Calculated properties

compound	case	theory	remark	reaction barrier measured from the adsorbed reactant [eV]
reaction MoH2Cp2* → MoHCp2* + H* on Mo(110) precovered with 4.6 NH per nm²	1.75 nm² cell	optB88-vdW//rev-vdW-DF2	the same calculation in rev-vdW-DF2 missed its lab check on clean surfaces' barriers; an adsorbate's ring lies on the surface, and has nearly left its metal	0.13
reaction Rh(cyclo[CCH2CH2CHCHCH2CH2CH])(EtCp)* → Rh(EtCp)* + cyclo[CCH2CH2CHCHCH2CH2CH]* on Rh(100)	-	rev-vdW-DF2	this method missed its lab check; an adsorbate's ring lies on the surface, and has nearly left its metal; a much lower path may exist; DFT didn't follow the whole path; the saddle is mainly another motion than the bond's breaking	1.75
scission of surface-bound Ir(CH2CHCH2)(CO)2 into surface-bound Ir(CO)2 and CH2CHCH2 on Ir(100)	-	optB88-vdW//rev-vdW-DF2	the same calculation in rev-vdW-DF2 missed its lab check	0.22
reaction Ru(cod)(CO)3* → Ru(cod)(CO)2* + CO* on Ru(0001) precovered with 7.5 NH per nm²	1.59 nm² cell, cod: 1,5-cyclooctadiene	RPBE//rev-vdW-DF2	it may split as it lands; the layer has a lower arrangement that the search missed; the reactant is unbound in this method, so this means little	0.01